Computed values

Task: estimate the r2SCAN result for the V-W-Mo compound VW5Mo6 (space group Immm, #71).
Answer: Im ε_inter at ħω = 3 eV 24 and Im ε_inter at ħω = 5 eV 25

Task: estimate the r2SCAN result for the Ca-Au-In compound Ca3Au4In (space group R-3m, #166).
Answer: Im ε_inter at ħω = 3 eV 5.7 and Im ε_inter at ħω = 5 eV 4.8

Task: estimate the r2SCAN result for Au2SbTe (space group R-3m).
Answer: Im ε_inter at ħω = 0.5 eV 91, Im ε_inter at ħω = 0.75 eV 47, Im ε_inter at ħω = 1 eV 38, Im ε_inter at ħω = 1.25 eV 22, Im ε_inter at ħω = 1.5 eV 19 and Im ε_inter at ħω = 2 eV 15

Q: What does r2SCAN give for the Ni-Pd compound NiPd3 (space group I4/mmm, #139)?
A: The Im ε_inter at ħω = 3 eV is 10 and the Im ε_inter at ħω = 5 eV is 5.0.

Q: What does r2SCAN give for YZn5Ga2 (space group Immm)?
A: The Im ε_inter at ħω = 0.5 eV is 60, the Im ε_inter at ħω = 0.75 eV is 36, the Im ε_inter at ħω = 1 eV is 34, the Im ε_inter at ħω = 1.25 eV is 38, the Im ε_inter at ħω = 1.5 eV is 33 and the Im ε_inter at ħω = 2 eV is 26.

Q: What does r2SCAN give for the La-Mg-Pd compound LaMg3Pd2 (space group P6/mmm, #191)?
A: The Im ε_inter at ħω = 3 eV is 7.7 and the Im ε_inter at ħω = 5 eV is 4.7.

Task: estimate the r2SCAN result for the La-Ni-Ru-Ga compound LaNiRu2Ga4 (space group R-3m, #166).
Answer: Im ε_inter at ħω = 3 eV 11 and Im ε_inter at ħω = 5 eV 7.1

Task: estimate the r2SCAN result for calcium palladium arsenide (Ca2Pd3As5) (space group Ibam, #72).
Answer: Im ε_inter at ħω = 0.5 eV 72, Im ε_inter at ħω = 0.75 eV 36, Im ε_inter at ħω = 1 eV 31, Im ε_inter at ħω = 1.25 eV 25, Im ε_inter at ħω = 1.5 eV 25 and Im ε_inter at ħω = 2 eV 15

Q: What does r2SCAN give for tantalum tin boride (Ta5SnB2) (space group I4/mcm, #140)?
A: The Im ε_inter at ħω = 3 eV is 13 and the Im ε_inter at ħω = 5 eV is 11.

Q: What does r2SCAN give for titanium cobalt telluride (Ti6CoTe2) (space group P-62m, #189)?
A: The Im ε_inter at ħω = 3 eV is 23 and the Im ε_inter at ħω = 5 eV is 7.6.

Task: estimate the r2SCAN result for Ba4Bi3O10 (space group I4/mmm).
Answer: Im ε_inter at ħω = 0.5 eV 6.0, Im ε_inter at ħω = 0.75 eV 3.8, Im ε_inter at ħω = 1 eV 15, Im ε_inter at ħω = 1.25 eV 0.06, Im ε_inter at ħω = 1.5 eV 0.02 and Im ε_inter at ħω = 2 eV 0.00

Task: estimate the r2SCAN result for the Sr-Pd-Zn compound Sr2Pd5Zn5 (space group Pmmm, #47).
Answer: Im ε_inter at ħω = 0.5 eV 73, Im ε_inter at ħω = 0.75 eV 51, Im ε_inter at ħω = 1 eV 37, Im ε_inter at ħω = 1.25 eV 22, Im ε_inter at ħω = 1.5 eV 17 and Im ε_inter at ħω = 2 eV 11